DFT results

Formula & Symmetry & Theory & Remark & Result \\
\hline
ZrTiSnO6 & P42nm & r²SCAN & - & elastic constant (C11) 270 GPa; elastic constant (C12) 183 GPa; elastic constant (C13) 156 GPa; elastic constant (C33) 450 GPa; elastic constant (C44) 102 GPa; elastic constant (C66) 211 GPa \\
SnVS2 & R-3m & r²SCAN & With all its spins parallel, the crystal lies 23 meV per spin above this order in r2SCAN, which is far more than in the model. So its spins don't follow the model, and none of these values can be relied on & mean spins with what they induce (V) 1.58 μB \\
Ba2MgIr2Ga & Ibam & r²SCAN & - & unscreened plasma energy of free electrons 2.90 eV; least unscreened plasma energy over polarisations 1.51 eV; lowest plasmon 10.49 eV; sunlight absorbed by an opaque piece 45 %; daylight through a 10 nm film 24 %; width of hyperbolic range 0.00 eV \\
Na2Pb3ThS6 & C2/m & r²SCAN+rVV10 & - & volume 25.1 Å³/atom \\
Y3Zr2Sb3 & P63/mcm & r²SCAN+rVV10 & - & shear modulus 52.8 GPa; Young's modulus 132 GPa; Poisson ratio 0.25; density 6.76 g/cm³; hydrostatic bulk modulus 88.7 GPa; universal anisotropy index 0.27 \\
Ac6US12 & R-3 & r²SCAN+rVV10 & - & mean Bader basin volume (Ac) 25.0 Å³; mean Bader basin volume (U) 17.7 Å³; mean Bader basin volume (S) 33.0 Å³ \\
Na2ZnBr4 & Pnma & r²SCAN+rVV10 & - & bulk modulus 18 GPa \\
MgZnTe2 & Pmn21 & r²SCAN+rVV10 shifted to the HSE06 gap & - & refractive index at long wavelengths 2.49; electronic permittivity 6.18; refractive index at 589 nm 2.68; birefringence at long wavelengths 0.029; birefringence at 589 nm 0.041; onset of direct absorption at 1 per μm 2.75 eV \\
PtCu5Zn6 & Cmmm & r²SCAN & - & formation energy -0.19 eV/atom \\
CaPt2Bi2 & P21/m & r²SCAN+rVV10 & - & electrons per atom (filled shells, Pt 5d) 9.2; band centre from the Fermi level (filled shells, Pt 5d) -3.33 eV; electrons per atom (filled shells, Bi 6s) 1.8; band centre from the Fermi level (filled shells, Bi 6s) -11.35 eV; electrons per atom (filled shells, Bi 6p) 3.4; band centre from the Fermi level (filled shells, Bi 6p) -3.57 eV \\
Yb4YO(BO3)3 & Cm & r²SCAN & - & energy above hull 51 meV/atom; cohesive energy 6.44 eV/atom; density 7.17 g/cm³; formation energy with spin-orbit coupling -3.133 eV/atom \\
Fe6GaGe & P-6m2 & r²SCAN & - & magnetic moment 1.89 μB/atom \\
Mo3Mn8Ru & P3m1 & r²SCAN & - & log moment slope with log volume 2.40; hydrostatic bulk modulus 116 GPa \\
PtCuZnAl & F-43m & r²SCAN & - & shear modulus 36.3 GPa; Young's modulus 102 GPa; Poisson ratio 0.40; density 10.7 g/cm³; hydrostatic bulk modulus 169 GPa; universal anisotropy index 14 \\
K2PbBeBr6 & R3 & r²SCAN+rVV10 & - & energy above hull 104 meV/atom; cohesive energy 3.15 eV/atom; density 3.61 g/cm³; formation energy with spin-orbit coupling -1.355 eV/atom \\
Zr6Pt2P & P-62m & r²SCAN & - & shear modulus 26.9 GPa; Young's modulus 76.0 GPa; Poisson ratio 0.41; density 9.01 g/cm³; hydrostatic bulk modulus 144 GPa; universal anisotropy index 1.6 \\
Er7Ni2Te2 & Imm2 & r²SCAN & - & electrons per atom (filled shells, Er 5d) 2.1; band centre from the Fermi level (filled shells, Er 5d) -1.80 eV; electrons per atom (filled shells, Ni 3d) 8.8; band centre from the Fermi level (filled shells, Ni 3d) -2.10 eV; electrons per atom (filled shells, Te 5s) 1.6; band centre from the Fermi level (filled shells, Te 5s) -12.39 eV \\
TiCo2Ir & P4/mmm & r²SCAN & - & volume 12.8 Å³/atom \\
Fr2LiPuI6 & Fm-3m & r²SCAN+U & - & formation energy -1.60 eV/atom \\
C9H6IN & P21/c & r²SCAN+rVV10 & - & electron density of states mass 2.7 m_e; effective density of conduction states at 300 K 1.1e+20 per cm³; distance to the next conduction band 0.00 eV; hole mass 1.4 m_e; hole density of states mass 1.6 m_e; effective density of valence states at 300 K 5.2e+19 per cm³ \\
Cs2PbTeSe & P21/m & r²SCAN+rVV10 & - & distance to the next valence band 0.16 eV \\
cupric oxide (CuO) & C2/m & r²SCAN+U & - & calculated least direct gap 0.53 eV \\
Y4MnOSe6 & P63mc & r²SCAN & - & quadrupole coupling size (O) 0.475 MHz; highest NQR line (O) 0.142 MHz \\
HfZr2In3 & Cmmm & r²SCAN & - & formation energy -0.38 eV/atom \\